Calculated properties

formula, symmetry, system, theory, remark, result
gas-phase dissociation P(NHMe)3 → P(NHMe)2 + NHMe, -, -, CCSD(T)//ωB97X-D3(BJ), not checked against measurements, dissociation energy at 0 K 3.31 eV
oxygen vacancy with incorporated fluorine near the interface between amorphous HfO2 and the amorphous Al2O3 beneath it, -, at a depth of 0.1 Å in amorphous Al2O3 from interface 1, DFT-HSE06, one site in one model; a nearby site is lower; a lower state of another sort isn't counted; includes a wider rearrangement of the stack; not checked against measurements, "binding energy of F relative to a free F atom (positive if bound), charge state +1 before and after binding 7.10 eV"
Ni(acac)2-based thermal ALD of nickel on nickel (111) with Al(CH3)3 as the reactant gas, -, "doses: 10 Pa for 2 s then 100 Pa for 10 s, with 5 s purges, acac: acetylacetonate", a mean-field microkinetic model on RPBE//rev-vdW-DF2 (worse than guessing on published processes), "this model missed its lab check; the model has no sink for the precursor's carbon, so any that stays limits growth; no growth of Ni, with solid C favoured; that may be false, as this functional puts deposition too far uphill", net number of Ni atoms deposited per unit area per cycle at 100 °C 0.00 atoms/nm²; net number of Ni atoms deposited per unit area per cycle at 200 °C 0.00 atoms/nm²
H_i near SiO2/4H-SiC on the polar (0001) and (0001̄) faces (model 3), -, "0.1 Å into the amorphous SiO2 from interface 2, the C face, (000-1), of 4H-SiC against SiO2, bonded to 1 C at charge +1, bonded to 1 Si at charge -1", HISS, one site in one model; a metastable level in HSE06; the same calculation in HSE06 missed its lab check, (+1/0) charge transition level above the VBM of 4H-SiC 3.32 eV
[Sr(C6H6O7)(H2O)6] = [Sr(C6H5O7)(H2O)5]⁻ + H2O + H⁺ in water, -, "ligand, in any protonation state: citrate", r²SCAN-D4/SMD//B3LYP-D4 with no outer waters and a literature proton hydration energy, the same calculation in ωB97M-V/SMD missed its lab check; the method's mean absolute error on like measurements is 4.0 log units, pKa (25 °C) 6.5
Ga-Zn-O in the amorphous phase (Ga:Zn at. ratio 2:1), -, "O atom (of a hydroxyl; neighbours Ga at 1.91 Å (which has 5 O), Zn at 1.93 Å (4 O); H at 0.984 Å; 0.98 Å from the defect) at interstitial H (charge +1; as a hydroxyl; nearest metals Ga at 2.4 Å, Ga at 2.5 Å, Zn at 2.5 Å, Ga at 2.6 Å and Ga at 3.4 Å)", r²SCAN with a full core hole, such values missed their lab check; a learned potential made the glass; includes a lasting rearrangement of the glass, O K-edge NEXAFS onset shift referenced to the same atom without the defect 1.31 eV; O K-edge absorption centroid shift relative to the same atom without the defect 1.10 eV
fluorine substituting for oxygen in amorphous InGaZnO4, -, mean over 4 sites with 1 Ga + 1 Zn around the defect's anion, DFT-HSE06, a learned potential made the glass; not checked against measurements; a lower hop is often missed; one hop doesn't show how mobile it is; the sites that gave a value needn't be typical, lowest energy barrier for one F jump between sites at charge state +1 1.23 eV
V_O near the a-Al2O3/a-SiO2 interface, -, at a depth of 5.2 Å in amorphous Al2O3 from interface 1, TASK, one site in one model; a metastable level in HSE06; includes a wider rearrangement of the stack; the carrier is trapped on other atoms nearby; a lower structure may be missing; the same calculation in HSE06 missed its lab check, +2/+1 CTL referenced to the VBM of amorphous Al2O3 4.44 eV
gaseous BH2I, -, name: iodoborane, G0W0@ωB97X-D3(BJ)//ωB97X-D3(BJ), not checked against measurements, "electron binding energy of occupied level 6, numbered downward from the highest with degenerate levels taken together 21.8 eV"
near-interface O vacancy complexed with 2 H atoms at a-HfO2/monolayer WS2, -, at a depth of 1.1 Å in amorphous HfO2 from interface 1, HISS, one site in one model; a metastable level in HSE06; the passivant doesn't stay bonded at the defect; the same calculation in HSE06 missed its lab check, (+3/+2) charge transition level above the VBM of monolayer WS2 0.22 eV
gaseous Ti(CH2Ph)Cl3⁻, -, "doublet, anion of: (benzyl)trichlorotitanium", ωB97X-D3(BJ), -, zero-point vibrational energy (ZPVE) 3.291 eV
dihafnium silicide, I4/mcm, interstitial silicon (Si_i), DFT-r2SCAN, not checked against measurements, "pressure derivative of the migration enthalpy, ∂Hm/∂p, for hops along c -1.4 Å³; effective attempt frequency from the Vineyard formula, c direction 6.1 THz"
Ni_i in amorphous SrTiO3, -, "+2 charge state, Fermi level at the middle of the gap, averaged over supercells using the most stable site in each", HSE06 on r²SCAN geometries, not checked against measurements; a learned potential made the glass, solution energy with a gas-phase Ni atom as reference -4.15 eV
zinc blende ZnSe, F-43m, "vacancy on the Zn sublattice, net charge -2 e", DFT-r2SCAN, a lower structure may have been missed; this charge state may not be the stable one, vacancy–Se distance (4 nearest Se atoms) 2.31 Å
dissociation of adsorbed HCOOH to adsorbed HCO and OH on the Mo(110) surface with C6H6 preadsorbed at a coverage of 1.7 nm⁻², -, surface cell area 1.75 nm², harmonic transition-state theory on RPBE//rev-vdW-DF2, -, "log10 of the forward rate constant in s⁻¹ at 200 °C 11.6; log10 of the forward rate constant in s⁻¹ at 300 °C 11.9; log10 of the forward rate constant in s⁻¹ at 400 °C 12.2; lg(k_rev/s⁻¹) at 300 °C, site-normalised, unit coverages 0.4"
β-Si3N4(0001) with 6.0 F and 6.0 NH per nm², -, "etch step H(g) → H (on the site's own Si), with the surface's N-Si parted (the first reaction of H• near the Si-N back bond (to *NH) of (*N)2(*NH)SiF), 1.50 nm² cell", r²SCAN+rVV10, not checked against measurements, reactant adsorption energy (negative if bound) -0.10 eV; relative energy of the product (separated reactants = 0) 1.07 eV
α-cristobalite SiO2(101) surface with 4.9 single silanol groups per nm², -, "band of the antisymmetric deformation of CH3 bonded to Si (6 modes per cell) at the reacting site before the step O-SiMe3* + InMe3 → O-InMe2* + SiMe4 (earlier: SiMe3(NMe2) binds at O-H and loses NMe2 as HNMe2), cell area 1.6 nm²", r²SCAN+rVV10, such values missed their lab check in r2SCAN+rVV10, intensity-weighted average harmonic wavenumber 1455 1/cm; ω_harm (D in place of H) 1049 1/cm
rutile (titanium(IV) oxide), -, "cobalt dopant on a titanium site (Co_Ti), charge +1, spin 1, about C1 symmetry, nucleus: O with 1 Co at 1.81 Å and 2 Ti at 2.21 to 2.23 Å, with the most spin, mean of 2 alike", r²SCAN on HSE06 geometries, this charge is never the stable one; in a test radical the isotropic part was over 25% off the all-electron value, Fermi contact hyperfine coupling a_iso of ¹⁷O -37.7 MHz; electron–nuclear dipolar coupling constant T for ¹⁷O (A∥ = A_iso + 2T) -45.8 MHz
amorphous In-Ga-Zn-O (In:Ga:Zn = 2:1:3), -, "H atom (neighbours Zn at 1.67 Å (which has 3 O), Ga at 1.81 Å (4 O); nearest O at 2.37 and 2.53 Å) at interstitial H (charge -1; as H on metal; nearest metals Zn at 1.7 Å, Ga at 1.8 Å, In at 2.6 Å, Ga at 3.0 Å and Zn at 3.0 Å)", DFT-r2SCAN, "such values missed their lab check, which had only other elements; a learned potential made the glass; usually not the lowest form at this charge", C_Q(²H) 0.070 MHz; η (EFG) 0.05
Si dangling bond (backed by two Si and one Ge) with added Cl near the interface of HfO2/SiO2 on Si0.5Ge0.5(001) strained to Si, -, "0.6 Å below interface 1 on the Si0.5Ge0.5 side, top SiO2/Si0.5Ge0.5(001) interface", DFT-r2SCAN, "one site in one model; the site was built around H, so may be tight; a lower structure may be missing; not checked against measurements", "binding energy of Cl relative to a free Cl atom (positive if bound), charge state 0 before and after binding 4.15 eV; Eb vs. free Cl atom (EF = EV of Si0.5Ge0.5, positive when bound) 4.15 eV; binding energy relative to an isolated Cl atom with the Fermi level at midgap of Si0.5Ge0.5 (positive = bound) 4.03 eV; energy cost of removing the bound Cl as a free atom with EF at the conduction band edge of Si0.5Ge0.5 3.82 eV"
"hydroxylated α-Al2O3(1-102), with 4.1 terminal OH and 4.1 bridging OH per nm², after replacing 8.2 OH per nm² by Cl", -, "reaction OH(surface) + 1/2 Cl2(g) → Cl(surface) + 1/2 O2(g) + 1/2 H2(g), 1.22 nm² cell", HSE06//r²SCAN+rVV10, "not checked against measurements; a rebuilt layer, which a real surface needn't reach; the starting surface has a lower form", mean energy of reaction for building up this coverage from zero 1.89 eV
an N vacancy with added OH near the interface of Si3N4 on the polar faces of GaN, -, "1.4 Å into the GaN from interface 1, the Ga face, (0001), of GaN against Si3N4", TASK, one site in one model; a metastable level in HSE06; the passivant doesn't stay bonded at the defect; includes a wider rearrangement of the stack; the same calculation in HSE06 missed its lab check, thermodynamic charge-state transition energy (+2/+1) from the valence band top of GaN 2.63 eV; thermodynamic charge-state transition energy (+1/0) from the valence band top of GaN 0.12 eV
gas-phase reaction SiCl3NH2 + NH3 → SiCl2(NH2)2 + HCl, -, -, PBE0-D3(BJ)//ωB97X-D3(BJ), the same calculation in ωB97M-V missed its lab check on activation energies, activation enthalpy at 298 K relative to the separated reactants on the singlet surface 24.1 kJ/mol
individual Pt atom on the (110) surface of Al, -, -, transition-state theory on r²SCAN+rVV10, "this method missed its lab check on barriers; the adatom is metastable, as it's lower once it enters or rearranges the surface", per-path rate constant for hopping in the direction with the second-lowest barrier at 25 °C 2.7e-20 s⁻¹; per-path rate constant for hopping in the direction with the second-lowest barrier at 100 °C 6.9e-14 s⁻¹; per-path rate constant for hopping in the direction with the second-lowest barrier at 250 °C 1.4e-06 s⁻¹; per-path rate constant for hopping in the direction with the second-lowest barrier at 400 °C 0.015 s⁻¹